DFT results

| compound | space group | system | theory | remark | result |
|---|---|---|---|---|---|
| ordered IrGe0.5Si0.5 | P21/m | - | PBE | doubtful: it includes the strain energy of another functional's geometry | ΔEf -0.5 eV atom⁻¹ |
| BiAgF4 | Cmmm | - | PBEsol | - | ΔEf -1.8 eV atom⁻¹ |
| BiLa2FeO6 | R-3 | uniaxially strained by +0.8% along [1-100] | PBE | - | highest spin magnetic moment among all atomic sites 4.122 Bohr magnetons |
| SnCd2Pb2Te5 | R3m | +0.75% equibiaxial strain in (0001) | r2SCAN | - | lattice parameter along the a axis 4.502 angstrom; length of lattice vector c 54.30 angstrom; calculated density 7.296 g/cc; average nearest-neighbor distance 3.149 angstrom; shortest center-to-vertex distance in the Pb coordination polyhedron 3.238 angstrom; d_max from Pb to its first coordination shell 3.250 angstrom |
| CrTaTe4 | - | sheet | HSEsol | - | net magnetization 0.5 Bohr magnetons per atom |
| Ir5Ru | C2/m | - | optB88-vdW | - | electronic DOS in a window of about ±0.2 eV centered on the Fermi energy 0.876 states/eV per atom |
| anti-NiAs-type niobium mononitride | - | +3% equibiaxial strain in (0001) | r2SCAN | - | lowest q = 0 optical phonon frequency ν_opt (minus sign if imaginary) 144.0 cm⁻¹ |
| Pb2AlNbO6 | P4/mmm | - | MACE-MPA-0 (machine-learned potential) | - | average volume per atom 13 Å³ per atom |
| L12 NiFe3 | Pm-3m | under uniaxial strain of +1% in the [001] direction, other dimensions fixed | WC | - | theoretical band gap 0.0 eV |
| zirconium oxysulfide | P3m1 | - | rev-vdW-DF2 | without LO-TO splitting | highest phonon wavenumber at q = 0 (without LO–TO splitting) 412 cm⁻¹ |
| Mg2CdZnO4 | P4/mmm | - | LDA | doubtful: the gap is so narrow that the bands may be inverted | hole eff. mass (directional harmonic avg.) 0.636 m_e |
| MoTiC | I-4m2 | -0.5% equibiaxial strain in (001) | PBE | - | theoretical band gap 0.0 eV |